At the HSE level, BaGd2MgO5 (No. 71) shows a calculated bandgap energy of 4.37 eV.
According to r²SCAN, Cd7P10 (No. 43) has a total magnetic moment per atom of 0.00 μB per atom.
According to r2SCAN+rVV10, Ga2BiP (No. 122) has a Wulff shape elongation of 1.04, a particle flatness (Wulff model) of 1, a dominant facet family's share of the equilibrium crystal shape (ECS) area of 51 %, a weighted surface energy γ̄ (Wulff shape) of 0.721 J m-2, an energy of formation of a 5 nm nanocrystal of -0.057 eV per atom and an equilibrium crystal shape (ECS) sphericity Ψ of 0.95.
At the r²SCAN level, T′-La2PdO4 (spin-restricted) shows a ΔEf of -2.82 eV per atom.
At the r²SCAN level, NaBa3VO6 (No. 167) shows a G of 46 GPa and an elastic modulus (E) of 118 GPa.
At the r²SCAN level, CrCoGe (No. 194) shows a G of 67 GPa and an elastic modulus (E) of 177 GPa.
At the r2SCANh level, Ca8In16O31Te (No. 160) (spin-restricted) shows a theoretical density of 5.71 g/cc.
According to r²SCAN, the (10-17) facet of Nd4TiSn3O14 (No. 166) (remark: may be polar) has a γ_surf of 1.45 J m-2.
At the the study of doping limits (r2SCAN, against HSE06's band edges) level, Zn2SnSe4 (No. 121) shows an n-type doping limit (E_CBM − EF) of 0.11 eV, a p-type Fermi-level pinning energy above the valence-band maximum of 0.41 eV and a larger of the n-type and p-type doping limits of 0.41 eV.
According to r2SCAN+rVV10, Sr5Ge2N6 (No. 15) has a volume of 17.3 Å³ per atom.
At the HSE level, magnesium thiochromite (No. 12) shows a calculated minimum vertical gap between the valence and conduction bands of 2.42 eV.
When CdSiAs2 (I-42d) is measured, the band gap is 1.6 eV. At the HSE level, chalcopyrite CdSiAs2 (I-42d) shows a calculated minimum vertical gap between the valence and conduction bands of 1.43 eV.